- a-InGaZnO₄ (low density, 5.24 g/cc), Ga atom (bonded to 4 O; 3.77 Å from the defect) at an O vacancy (charge +2; the missing O was bonded to 2 Ga and 1 Zn; nearest metals Ga at 1.8 Å, Ga at 2.0 Å, Zn at 2.3 Å, Zn at 3.0 Å and Zn at 3.7 Å): HSE06 on r2SCAN geometries (remark: such values missed their lab check; a learned potential made the glass; includes a lasting rearrangement of the glass) nuclear quadrupole coupling constant C_Q of ⁷¹Ga -18.7 MHz